Simulation summary

β-Si3N4(0001) with 6.0 NH2 and 6.0 NH per nm², surface Si atom (bonded to 3 N, and to F of the adsorbate; 1.4 Å below the adsorbate-free surface's top heavy atom) beside reacted XeF2 (split into Xe (with no bond to the surface), F (with no bond to the surface) and F (on Si)), coverage 0.67 per nm² / r2SCAN on r2SCAN+rVV10 geometries (remark: other products may be lower) / ground-state q_Bader(Si) 3.13 e / Bader charge on core-ionised Si, counting the hole's positive charge 3.14 e
2×1-reconstructed Si(100) slab with both atoms of every dimer singly H-terminated, surface Si atom (bonded to 3 Si, and to Mo of the adsorbate; 0.1 Å below the adsorbate-free surface's top heavy atom) beside the adsorbed product of the step Si-H* + MoO2Cl2 → Si-MoO2Cl* + HCl, coverage 0.85 per nm² / r2SCAN on r2SCAN+rVV10 geometries (remark: the product may have lower forms) / ground-state q_Bader(Si) -0.19 e / Bader charge on core-ionised Si, counting the hole's positive charge -1.30 e